r²SCAN gives the (0001) Os2CaO6 surface in P-31m (remark: may be polar) a surface energy per unit area of 1.11 J/m^2.
strained cells' stresses (r²SCAN+rVV10) predicts that InCsTe2 in I-42d (temperature: 300, bands: hse06, carriers: electrons, doping: 19) has a longitudinal elastic constant supplied to AMSET of 29 GPa.
Boltzmann equation in PET-MAD, on a structure that the potential relaxed and DFT didn't predicts that ordered ZnSe0.25S0.75 in P-43m (temperature: 300) has a coherence (tunnelling) conductivity normalised to total κ_L at room temperature (BTE, MLIP force constants) of 1.37 %, a relative weight of the four-phonon channel in the scattering of phonons that carry heat, from MLIP-based Boltzmann transport at room temperature of 13.4 %, a κ-weighted median phonon MFP (MLIP, BTE, 300 K) of 297.2 nm, a κ_ph(300 K) along a from Boltzmann transport with a machine-learned force field of 21.84 W/mK, a lattice thermal conductivity along the b axis at room temperature from the Boltzmann transport equation with a machine-learning potential of 21.84 W/mK and a c-axis lattice thermal conductivity at room temperature from the Boltzmann transport equation with a machine-learned potential of 21.84 W/mK.
r²SCAN+rVV10 gives Li8Cu3ZnGe4 in P-43m a formation energy per atom of -0.34 eV atom⁻¹.
HSE06 predicts that AuBa2P in Fm-3m has a computed direct gap E_g^dir of 1.31 eV, a theoretical density of 6.81 g/cm^3 and a formation energy with respect to competing phases of 55 meV atom⁻¹.
r²SCAN+rVV10 gives SnGa3LiP4 in P6_3mc a formation energy per atom of -0.45 eV atom⁻¹.
phonons alone in PBEsol, at 300 K gives Ti3BeB5 in P-62m an electron mean free path λ (300 K) of 20.2 nm.
HSE06 predicts that Be4O7Se in P1 has a computed electronic band gap of 5.15 eV.
r²SCAN gives Pd5Au7 in Immm a mean atomic volume of 16.4 Å3/atom.
HSE06 with independent particles gives 2H-NbLiS2 in P6_3/mmc (wavelength: 248) an α at 248 nm based on the HSE06 electronic structure of 33.35 per μm and an electronic dielectric constant ε_∞ (HSE06, IPA) of 10.58.
r²SCAN gives Li3Zr3TiNi4In3Pb in R3m (temperature: 300) a r2SCAN-BTE phonon thermal conductivity at room temperature, maximised over all directions of 4.65 W/mK, a lattice contribution to the thermal conductivity at room temperature (directional average, single isotope per element, r2SCAN + BTE) of 4.73 W/mK, a proportion of heat-carrying phonon scattering due to four-phonon interactions in an r2SCAN BTE calculation at room temperature of 4.1 %, a phonon mean free path at which the normalized cumulative κ_L reaches 0.5 (BTE with r2SCAN, T = 300 K) of 43.7 nm, a lattice thermal conductivity along the a axis at room temperature from the Boltzmann transport equation with r2SCAN of 4.65 W/mK and a κ_L along b at room temperature (r2SCAN, phonon BTE) of 4.65 W/mK.
r²SCAN gives a (0001) slab of indium mononitride (InN) in R3m a surface energy per unit area of 2.12 J/m^2.
HSE06 predicts that ZnAg2SiTe4 in Pc has a computed direct gap E_g^dir of 1.64 eV.
r²SCAN+rVV10 gives HgAl2SiAs4 in I-42m an incompressibility of 75 GPa.
Boltzmann equation in the hybrid HSE06 gives 3C-SiC in F-43m (temperature: 300) a HSE06 lattice thermal conductivity κ_lat at room temperature, averaged over x, y and z of 517.8 W/mK, a smallest principal value of the HSE06 BTE lattice thermal conductivity tensor at room temperature of 517.82 W/mK, a ratio of largest to smallest principal lattice thermal conductivity at room temperature from the phonon Boltzmann equation at the HSE06 level of 1.00, a HSE06-BTE average phonon linewidth normalized by frequency at room temperature of 0.12 % and a proportion of lattice thermal conductivity due to interband phonon tunnelling at room temperature (Boltzmann transport, HSE06) of 0.58 %. Experimentally, SiC (F-43m) has a thermal conductivity of 490 W/(m K) (β (3C), single crystal, 300 K).
HSE06 with independent particles, at long wavelengths gives ScAgO2 in R-3m (wavelength: 193) a static refractive index (HSE06, independent-particle approximation) of 2.10 and a zero-frequency IPA birefringence from the HSE06 band structure of 0.004.
derived from AMSET without the carriers' screening of phonons (r²SCAN's bands fitted to HSE06's, with spin-orbit coupling), and from the phonons' Boltzmann equation (r²SCAN+rVV10) predicts that Sn2InAuZn2Te8 in P-4 (temperature: 300) has a dimensionless figure of merit at 600 K, optimised over electron concentration, with the phonon thermal conductivity scaled from 300 K of 1.62.
r²SCAN gives gallium orthovanadate (GaVO4) in Cc a formation energy per atom of -2.30 eV atom⁻¹.
r²SCAN+rVV10, averaged at 300 K predicts that SnP2Se3S3 in R3 has an average effective mass of holes of 0.85 mₑ.
r²SCAN+rVV10 gives r-boron nitride in R3m a theoretical density of 2.34 g/cm^3, a formation energy with respect to competing phases of -1229 meV atom⁻¹ and a cohesive energy (E_coh) of 6.96 eV atom⁻¹. In the lab, it shows a density of 2.25 g/cm³ (rhombohedral). In the lab, BN (zincblende, F-43m) shows a cohesive energy of 6.8 eV per atom.
GGA-PBEsol gives CeBa2GeO6 in Fm-3m a net magnetization of 0.00 μB per atom.
r²SCAN gives IrFe2 in Cmcm a theoretical density of 12.90 g/cm^3, a formation energy with respect to competing phases of 20 meV atom⁻¹, a cohesive energy (E_coh) of 5.64 eV atom⁻¹ and a density of states at the Fermi energy of 0.41 per eV per atom.
r²SCAN+rVV10 predicts that SrPbIn4I8 in I-4 has a mean atomic volume of 37.7 Å3/atom.
GGA-PBEsol gives lithium aluminium oxide (LiAlO2) in Pnma (compare: structure) an electronic band gap from the PBE functional revised for solids (PBEsol) of 6.12 eV.